formula	system	theory	remark	adsorption energy (negative if bound) [eV]
AlMe3 adsorbed on amorphous Si3N4 with 4.3 F and 4.3 NH per nm²	coverage 0.86 per nm², intact	ωB97M-V//r2SCAN+rVV10	not checked against measurements; one small patch, and a learned potential made the glass; counts from the monomer, though the vapour can be largely dimers; the surface is metastable, as it has a lower form	-1.08